Computed values

According to r²SCAN+rVV10, nonpolar orthorhombic Pbcn ZrO<sub>2</sub> co-doped with 6.25% Y on the cation sublattice and 3.12% Cl on the anion sublattice (zero pressure, one Zr<sub>30</sub>Y<sub>2</sub>O<sub>62</sub>Cl<sub>2</sub> SQS) has an effective coordination number (ECN) of Cl of 3.5 and an average bond length l<sub>av</sub> of Cl of 2.622 Å.